Simulation summary

| formula | space group | case | method | remark | result | expt. |
|---|---|---|---|---|---|---|
| AlGaN2 | Pmc21 | - | PBEsol | - | calculated band gap 2.96 eV | - |
| Hf5ZrAuSn | Pmm2 | - | r2SCAN | - | formation energy -0.30 eV/atom | - |
| Sc3AlN | P6_3/mmc | - | MACE-MPA-0 (machine-learned potential) | - | volume 17.9 Å³/atom | - |
| MgZn3Y2Si4 | Fmmm | - | HSE12 | doubtful: the cell and its end members may not have kept one structure | energy of mixing from Mg2YSi2 and Zn2YSi2 in the P4/mmm structure 0.753 meV/atom | - |
| CuAu-ordered In0.5Ga0.5Sb | P-4m2 | - | PBE0-1/3 | - | calculated smallest direct gap 1.328 eV | In0.5Ga0.5Sb (alloy, F-43m): band gap = 0.43 eV |
| InAl2GaAs2Sb2 | Pm | +1.5% biaxial strain in the (010) plane | MS0 | - | calculated smallest direct gap 0.294 eV | - |
| AuB | P4/nmm | - | PBEsol | - | density of states within about 0.2 eV of the Fermi level 0.313 states/eV per atom; mean Fermi velocity 6.119 10⁵ m/s; Drude plasma energy (mean over directions) 5.641 eV; Drude plasma energy (in the basal plane) 5.011 eV; Drude plasma energy (along c) 6.725 eV; resistivity times mean free path, ρλ (mean over directions) 11.47 10⁻¹⁶ Ω m² | - |
| BeMgZn2Te4 | P-42m | - | PBEsol | - | mean electronic relative permittivity 7.758; long-wavelength refractive index (mean over directions) 2.785; birefringence (extraordinary less ordinary index) -0.001 | - |